DFT results

Calculations on a C atom (in C6H18N3Si; bonded to 3 H and N; one of 6 alike) of the adsorbed product of the step O-H* + SiH(NMe2)3 → O-Si(NMe2)3* + H2 on SiO2(101) (α-cristobalite, single SiOH: 4.9 nm⁻²) (θ = 0.61 nm⁻²) with HSE06 ΔSCF on r2SCAN+rVV10 geometries (remark: not checked against measurements; the product may have lower forms) yield a ΔEB(C 1s) relative to gas-phase 3DMAS (C bound to 3 H and N) of 0.06 eV.
Calculations on the etch step (*N)2(*NH)Si(OH) + H2O(g) + NH3(g) → (*N)(*NH)Si(OH)2 + *NH + NH3(g) (H2O breaking the Si-N back bond (to *N), with NH3 as the proton's relay) on (0001)-oriented β-Si3N4 covered by NH2 and NH species at respective areal densities of 6.0 and 6.0 per nm² (periodic slab with a lateral area of 1.50 nm²) with RPBE//r2SCAN+rVV10 (remark: r2SCAN+rVV10 missed its lab check on barriers) yield an activation energy from the adsorbed state of 2.69 eV, a transition-state energy relative to the separated reactants of 2.32 eV, a reverse activation energy relative to the adsorbed products of 0.60 eV and an overall reaction barrier, taken as the greatest climb from any state to a later one on the energy profile including desorption of 2.69 eV.
Calculations on the elementary step C2H2* → 2CH* on CoSi2(110) (Co/Si-terminated) with RPBE//rev-vdW-DF2 yield an energy barrier for the surface reaction from the adsorbed initial state of 1.84 eV and a transition-state level on the energy profile, with the gas-phase reactant as zero of -0.17 eV.
Calculations on the band of the symmetric Ir-C stretch of CH2 bonded to two Ir (one mode per cell) at the reacting site after the step Me* → CH2* + H* (earlier: Me is adsorbed alone) on bare iridium (111) substrate (lateral cell size 1.0 nm²) with r2SCAN+rVV10 (remark: not checked against measurements; other bonds also changed, which the equation doesn't show; the product may have lower forms) yield an infrared intensity per cell for polarization perpendicular to the surface of 0.1 km/mol.
Calculations on an Al atom (in AlClHO; bonded to O and Cl, and to 2 O of the surface) of the adsorbed product of the step O-AlMeCl* + H2O → O-AlCl(OH)* + CH4 (earlier: AlMe2Cl monomer binds at O-H and loses Me as CH4) on hydroxyl-covered monoclinic HfO2(-111) with OH densities of 2.3 nm⁻² (terminal) and 2.3 nm⁻² (bridging) (θ = 0.76 nm⁻²) with r2SCAN ΔSCF on r2SCAN+rVV10 geometries (remark: not checked against measurements; the product may have lower forms) yield an Al 2p3/2 XPS chemical shift vs. gas-phase Al(CH3)2Cl (its Al bonded to 2 C and Cl) of -0.86 eV, an initial-state component of the Al 2p3/2 core-level binding energy shift, referenced to Al bonded to 2 C and Cl in isolated gas-phase AlMe2Cl of 0.20 eV and a final-state (screening) contribution to the Al 2p3/2 core-level shift relative to Al bonded to 2 C and Cl in gaseous AlMe2Cl of -1.06 eV.
With r2SCAN on HSE06 geometries, we obtain for Hf-site Al next to Hf-site Ta (AlHf–TaHf) in hafnium zirconate (Pc) (polar orthorhombic phase, Hf and Zr in alternate (001) planes, charge +1, spin 1/2, about C1 symmetry, nucleus: Ta with 7 O at 1.92 to 2.28 Å, part of the defect, 4.18 Å from the atom with the most spin) (remark: transition-metal guests' couplings missed their lab check; the isotropic part lacks core polarization; in a test radical the isotropic part was over 25% off the all-electron value) an anisotropic hf constant b(¹⁸¹Ta) (defined by A∥ = a + 2b) of 0.41 MHz.
Calculations on interstitial Al in wurtzite AlN (P63mc) (charge +3, Cs symmetry, local vibrational mode: the 2nd highest of 2, mostly of atoms other than the defect's Al, in a phonon gap) with PBEsol at r2SCAN's lattice (remark: its lab check passed, but had no case like this) yield a harmonic vibrational frequency of 589 1/cm.
Calculations on K in an interstitial position (K_i) in wurtzite beryllium monoxide with DFT-HSE06 (remark: the guest may have taken a host atom's site; this charge state isn't settled) yield a d_min(K–O), q = -3 of 2.13 angstrom.